Calculated properties

Task: estimate the r2SCAN result for MgLa2Zn4Si3 [C222, orthorhombic].
Answer: lattice constant a 5.998 Å, lattice constant b 6.012 Å and lattice constant c 10.66 Å